First-principles data

## amorphous InGaZnO4, Ga atom (neighbours O at 1.85, 1.87 and 1.92 Å; H at 1.60 Å; nearest metal Ga at 2.97 Å; 1.6 Å from the defect) at interstitial H (charge -1; as H on metal; nearest metals Ga at 1.6 Å, Zn at 2.0 Å, Ga at 2.8 Å, In at 3.0 Å and Ga at 3.3 Å)
LAK on r2SCAN geometries results
remark: such values missed their lab check; a learned potential made the glass; usually not the lowest form at this charge; includes a lasting rearrangement of the glass
quadrupole coupling C_Q of ⁷¹Ga: -17.8 MHz
field-gradient asymmetry η: 0.62